First-principles data

HfTi$_{3}$C$_{2}$Si$_{2}$ (Pm, monoclinic), neutral Si vacancy (10-fold site), cell size N$_{atoms}$ = 32; DFT-r2SCAN; density of states within about 0.4 eV of the Fermi energy: 0.430 states/eV per atom
CaLa2Ag6 (P6/mmm), (10-10) surface, 21.4 Å film; r2SCAN+SOC; workfunction: 3.4 eV
BaAgBiSe$_{3}$ (P2$_{1}$/m, monoclinic), Sn dopant on a Bi site, 1/4 substitution; DFT-r2SCAN; cell spin magnetic moment: 0.993 μ_B; maximum spin magnetic moment on a single atom: 0.191 μ_B
MgScS$_{2}$ (R$\bar{3}$m, rhombohedral), neutral Mg vacancy, cell size N$_{atoms}$ = 28; GAM; density of states within about 0.4 eV of the Fermi energy: 0.427 states/eV per atom
BaO$_{2}$F (R3m, rhombohedral), neutral F vacancy, relative to the pure elements, supercell of 32 atoms; DFT-r2SCAN; energy of formation: 2.2 eV
Ca$_{2}$RhPd$_{3}$Ge$_{4}$ (P$\bar{4}$m2, tetragonal), neutral Ca vacancy, relative to the pure elements, supercell of 40 atoms; SevenNet-l3i5 (machine-learned potential); energy of formation: 2.8 eV
C15 PuRu$_{2}$, neutral Pu vacancy, cell size N$_{atoms}$ = 24; DFT (LDA); density of states within about 0.4 eV of the Fermi energy: 2.182 states/eV per atom; DOS spin polarization near E$_{F}$: 56.23 %; cell spin magnetic moment: 26.7 μ_B; maximum spin magnetic moment on a single atom: 4.412 μ_B
FeCo$_{4}$Ni(11$\bar{2}$0) slab (P3m1, trigonal), 6.1 Å thin film; DFT-r2SCAN (remark: doubtful: the cells may differ in a second way, such as a distortion that only some of them made, so their differences needn't come from the stated change); density of states within about 0.2 eV of the Fermi energy: 0.836 states/eV per atom; DOS spin polarization near E$_{F}$: -61.76 %
Zn$_{3}$STe$_{2}$ (C222, orthorhombic); DFT-HSE06; theoretical maximum bandgap in the neighbourhood of the Fermi energy: 1.199 eV; theoretical ε(lowest unoccupied) − ε(highest occupied): 1.199 eV
SrMg$_{5}$P$_{4}$ (P$\bar{3}$m1, trigonal); DFT-PBEsol (remark: without LO-TO splitting); maximum zone-center phonon frequency (no LO-TO splitting): 345 1/cm
Y$_{3}$PSb$_{2}$(100) slab (I4/mmm, tetragonal), 6.3 Å thin film; r2SCAN+rVV10+SOC (remark: doubtful: it includes the strain energy of another functional's geometry); surface formation energy: 1.4 J/m2
InBiSe$_{2}$(10$\bar{1}$0) slab (R$\bar{3}$m, rhombohedral), 6.1 Å thin film; DFT-r2SCAN; VBM depth below vacuum: 4.9 eV
Ta$_{2}$Sn$_{3}$S$_{2}$Se$_{8}$ (P3m1, trigonal); SCAN+rVV10; density of states within about 0.4 eV of the Fermi energy: 0.297 states/eV per atom
WMo (R3), neutral W vacancy (14-fold site), 32-atom cell, W-rich; DFT-r2SCAN; energy of formation: 3.6 eV
TiNbGaC (P$\bar{6}$m2, hexagonal); DFT-r2SCAN; lattice parameter along the a axis: 3.084 angstrom; unit-cell edge length c: 13.54 angstrom
Ni$_{5}$Si$_{2}$ (Cccm, orthorhombic), neutral Ni vacancy (13-fold site), cell size N$_{atoms}$ = 28; DFT-HSE06; density of states within about 0.4 eV of the Fermi energy: 0.316 states/eV per atom